Task: estimate the HSE06 result for O vacancy near the amorphous HfO2/amorphous InGaZn4O7 interface (0.8 Å into the amorphous HfO2 from interface 2, at a site bonded to 3 Hf, Fermi level at the VBM of amorphous InGaZn4O7, against O2 molecules) (remark: one site in one model; the defect moves or rebonds away from this site; not converged with the cell's size; a lower structure may be missing; not checked against measurements).
Answer: defect formation energy E_f for q = +2 -2.41 eV

Q: What does HSE06 on r2SCAN geometries give for an O atom (neighbours Ga at 1.86 Å (which has 4 O), Zn at 2.02 Å (4 O), Zn at 2.08 Å (4 O), Zn at 2.17 Å (4 O); 2.56 Å from the defect) at an O vacancy (charge +2; the missing O was bonded to 1 In and 2 Ga; nearest metals Ga at 2.4 Å, Zn at 2.7 Å, Ga at 2.7 Å, In at 2.8 Å and Zn at 2.8 Å) in amorphous InGaZnO4 (cooled at 3 K/ps) (remark: such values missed their lab check; a learned potential made the glass)?
A: The oxygen-17 quadrupolar coupling C_Q is 3.20 MHz and the electric field gradient asymmetry parameter is 0.70.

Q: What does HSE06 give for osmium incorporated on the silicon sublattice in beta-Si3N4 in P63/m, hexagonal (net spin 1 μB at charge +1 and 0 μB at charge 0) (remark: from an extrapolated curve; such barriers missed their lab check, and real ones can be far lower)?
A: The E_b,p (classical, CC diagram, q = 0 before capture) is 0.30 eV.

Q: What does harmonic transition-state theory on rev-vdW-DF2 give for the reaction Ru(cymene)(tmm)* → Ru(cymene)* + tmm* on Ru(0001) precovered with 10.1 H per nm² (1.59 nm² cell, cymene: p-cymene, tmm: trimethylenemethane) (remark: this method missed its lab check on clean surfaces' barriers; the search may have missed a lower arrangement of the layer; the path may rise further; only an estimate, as no saddle converged; may be too fast, as any rise to the separated fragments isn't counted)?
A: The log10 of the forward rate constant in s⁻¹ at 200 °C is 11.6, the log10 of the forward rate constant in s⁻¹ at 300 °C is 11.8 and the log10 of the forward rate constant in s⁻¹ at 400 °C is 12.0.